We ran DFT (r2SCAN) on the (103)[010] symmetric tilt GB of C11b MoSi$_2$ with an interstitial F solute (minimum-energy interstitial configuration, one solute per 0.99 nm²) (remark: not checked against measurements) and found that its E$_{seg}$ relative to a bulk MoSi$_2$ interstitial site (negative = bound) is -1.62 eV.
When interstitial N at the coincidence interface of tetragonal MoSi2(110) with N-terminated TiN(111) (one solute per 0.71 nm² of interface, lattice-matched at 4:9 surface cells with a 0.1° twist, mismatch strain of 0.9% and 0.6% taken up by TiN) is calculated with DFT (PBEsol) (remark: not checked against measurements; an idealized interface, with no sites tried inside the TiN), the E$_{seg}$,min (bulk interstitial reference in MoSi$_2$, negative = bound) is -2.89 eV.
When interstitial N at the metastable form of the coincidence interface of tetragonal MoSi2(110) with O-terminated α-quartz SiO2(0001) (one solute atom per 1.59 nm², matched at 9:7 surface cells, rotated by 19°, SiO2 strained by 4.4% and 4%) is calculated with DFT (r2SCAN) (remark: not checked against measurements; an idealized interface, with no sites tried inside the SiO2; the partner has distorted; the clean interface may be only metastable; may not be fully relaxed; the host has moments that may be an artifact), the E$_{seg}$,min (bulk interstitial reference in MoSi$_2$, negative = bound) is -4.50 eV.
When C in an interstice of the coincidence-type interphase boundary between (110)-oriented tetragonal MoSi$_2$ and (0001)-oriented, N-terminated WC-type TaN (most stable interstitial site, one solute atom per 0.71 nm², matched at 4:9 surface cells, rotated by 0.1°, TaN strained by 2.8% and 2.5%) is calculated with DFT (r2SCAN) (remark: not checked against measurements; an idealized interface, with no sites tried inside the TaN), the E$_{seg}$ relative to a bulk MoSi$_2$ interstitial site (negative = bound) is -3.78 eV.